* MnCl2(10-14) surface, top Mn atom (originally bonded to 5 Cl) carrying 1 CH3CN, lateral cell area of 1.58 nm²: r²SCAN+rVV10 Bader charge of the Mn atom 1.46 e, total Bader charge of the ligands 0.03 e, outward displacement of the Mn atom 0.37 Å, length of the Mn atom's shortest bond to the surface 2.43 Å, number of the Mn atom's remaining bonds to the surface 5
* cubic SrTiO3 [Pm-3m], manganese substitutional on strontium (MnSr): r2SCAN Bader charge of the Mn atom (defect charge +2) 1.93 e, Bader charge of the Mn atom (defect charge +1) 1.75 e, Bader charge of the Mn atom (defect charge 0) 1.51 e